SevenNet-l3i5 (machine-learned potential) gives Rb3O4F (space group I4/mmm) a formation energy per atom of -1.31 eV/atom.
PBEsol predicts that the neutral point defect Ar_i in tetragonal IrSi3Th (space group No. 107) (biaxially strained by -2% in the (001) plane (ordered-cell indices), supercell of 25 atoms) has a largest host-atom relaxation distance of 0.386 angstrom.
r²SCAN gives the point defect Se_As (site 4 of 8) in monoclinic ordered In0.375Ga0.25Al0.375As (space group No. 8) (1/24 substitution) a computed largest energy gap near the Fermi level of 0.271 eV and a computed energy of the lowest unoccupied state relative to the highest occupied state of 0.000 eV.
PBEsol predicts that Y5TiN6 (space group C2/m) has a minimum optical phonon frequency ω_min at the Γ point (imaginary modes negative) of 50.13 cm^-1.
r²SCAN predicts that orthorhombic RuSi2TiV (space group No. 26) has a mean interatomic distance between vanadium and its 15 nearest neighbouring atoms of 2.870 angstrom.
HSE12s gives VSn2 (space group I4/mcm) a computed band gap of 0.00 eV.
SCAN+rVV10 predicts that the point defect W_Si in B20 nickel monosilicide (space group No. 198) (1/16 substitution) has an electronic density of states near the Fermi level (within about 0.4 eV) of 0.393 states/eV per atom.
r²SCAN+rVV10 predicts that monoclinic CrLa2O6 (space group No. 15) has a formation energy per atom of -3.08 eV/atom.